## ReAg2Cl6 (R-3), nanosheet, 2 monolayers
rev-vdW-DF2 results
net magnetic moment μ: 0.33 Bohr magnetons per atom